First-principles data

With r2SCAN, we obtain for the (1 0 0) face of SrMgPtGa2 intermetallic (Imm2, orthorhombic) (6.5 Å thick film) a mean distance to the closest neighbouring atom of 2.657 Å, a slab thickness between the outermost nuclei of 4.406 Å and a shortest interatomic distance of 2.445 Å. Calculations on the (110) surface of ScAu2Al (Fm-3m) (4.6 Å film) with r2SCAN yield a mean distance to the closest neighbouring atom of 2.714 Å, a slab thickness between the outermost nuclei of 2.371 Å and a shortest interatomic distance of 2.693 Å.